SevenNet-0 (machine-learned potential) gives Co6IrPd3 (Pm) a modulus of rigidity (Hill average) of 61.26 GPa, a Hill Young's modulus EH of 164.0 GPa, a highest Gamma-point phonon wavenumber of the calculated cell of 271.4 1/cm and a ΔH_mix relative to Ir2Co3 (R-3m) and Pd2Co3 (R-3m) of 14.40 meV per atom. PBE predicts that Li3TlTe3 (Pm-3m) has a modulus of rigidity (Hill average) of 9.74 GPa, a Hill Young's modulus EH of 26.04 GPa, a second-order elastic constant C11 of 51.84 GPa, a second-order elastic constant C12 of 13.97 GPa and a second-order elastic constant C44 of 6.03 GPa.